First-principles data

[DFT-HSE06] wurtzite zinc monosulfide, under -0.5% of biaxial strain in the (0001) plane: calculated largest gap near EF = 3.162 eV, calculated occupied-unoccupied gap = 3.162 eV; vs experimental value: unstrained ZnS (2H, P63mc): band gap = 3.91 eV (2 K, gap at Gamma)
[DFT-PBE] GeSi5 (space group Imm2) (remark: doubtful: it includes the strain energy of another functional's geometry): formation energy from the elements = 0.01 eV/atom
[TPSS] ε-dititanium nitride, neutral Va_N defect, 24-atom cell: mean density of states in a window of roughly ±0.4 eV centred on EF = 0.626 states/eV per atom
[WC] InAl3N4 (space group P3m1): calculated largest gap near EF = 1.290 eV, calculated occupied-unoccupied gap = 1.290 eV
[DFT-PBEsol] zirconium(III) nitride (ZrN) (space group P-3m1), C_N defect, 1 in 18: mean density of states in a window of roughly ±0.4 eV centred on EF = 0.332 states/eV per atom
[DFT-PBEsol] Fe4HfMnO8 (space group F-43m) (remark: not the ground state): average volume per atom = 11.0 Å3/atom
[PET-OMAD-S (machine-learned potential)] WGeSn (space group C2/m), (100) surface plane, 8.6 Å film: surface energy per unit area = 1.15 J/m^2
[MACE-MPA-0 (machine-learned potential)] BaSr2Ca15 (space group C2/m): average volume per atom = 44.8 Å3/atom